When a shorted capacitor of polar (Pca21) Hf0.5Zr0.5O2 (001) between Mo(110) electrodes (8 cation planes thick, ordered alloy, bcc Mo strained to fit the film, abrupt single-domain model, polarization counted from cubic fluorite, with 1/6 O removed for each outermost cation at its top interface, polarized toward the top interface, at the interface that the polarization points toward) is calculated with r2SCAN+rVV10 (remark: not checked against measurements; the film reconstructed here), the Hf(film)–Mo(electrode) contacts per unit interface area is 15.1 per nm², the shortest Hf(film)–Mo(electrode) distance is 2.78 Å and the avg. contact length, film Hf to electrode Mo is 3.29 Å.